| compound | space group | case | theory | result |
|---|---|---|---|---|
| ZrMnCoSn | F-43m, cubic | - | GGA-PBEsol | density of states within about 0.2 eV of the Fermi level 0.315 states/eV per atom; mean Fermi velocity 1.529 10⁵ m/s; shear modulus (Hill average) 94.61 GPa; Young's modulus (Hill average) 241.9 GPa; elastic constant C11 310.8 GPa; elastic constant C12 117.4 GPa |
| Au3Al | I4/mmm, tetragonal | - | PET-OMAD-S (machine-learned potential) | volume 16.3 Å³/atom |
| K2TiWN4 | I-4, tetragonal | - | r2SCAN meta-GGA | volume 17.4 Å³/atom |
| ordered SrZr0.75Ti0.25O3 | P4/mmm, tetragonal | P = 2 GPa | r2SCAN meta-GGA | lattice constant a 4.089 Å; lattice constant c 16.27 Å; density 5.274 g/cm³; mean distance to the nearest neighbour 2.183 Å; mean distance from the Sr site to its 12 nearest neighbours 2.887 Å |